DFT results

formula; space group; functional; remark; magnetic moment per atom [Bohr magnetons per atom]
Y6MoSb2; P-62m, no. 189; r2SCAN; -; 0.09
Sr2BeSb2; P42/mcm; r²SCAN+rVV10; -; 0.00
ordered LiSrSb0.75As0.25; Pm, no. 6; r2SCAN; -; 0.00
Co3Al4; Ia-3d; r2SCAN; the magnetic order is undecided; 0.00